Calculated properties

Calculations on a shorted capacitor of wurtzite Al0.67Sc0.33N (0001) between Ti-ended TiN(111) electrodes (8 cation planes thick, ordered alloy with zigzag chains of the rarer cation, rock-salt TiN strained to fit the film, single domain, with 1/3 F added for each outermost cation at its top interface, polarized toward the top interface, at the interface that the polarization points toward) with r2SCAN+rVV10 (remark: not checked against measurements; the electrode is strained by up to 5.6%) yield an interlayer spacing between the last cation layer of the film and the first electrode layer of 2.99 Å, an electrode rumpling (first atomic layer) of 0.15 Å, an areal charge density σ of the nearer electrode half from Bader analysis of 0.95 e/nm², an average net charge on the film's outermost fluorine atoms from Bader analysis of -0.91 e, an average net charge on the film's outermost nitrogen atoms from Bader analysis of -2.24 e and a largest outward offset of the film's F from its terminal cation layer of 1.58 Å.